crystal & symmetry & theory & average distance from the Hf site to its 6 nearest neighbors [angstrom] \\
\hline
Ge$_{3}$HfO$_{8}$ & C2/m, monoclinic & r²SCAN & 2.048 \\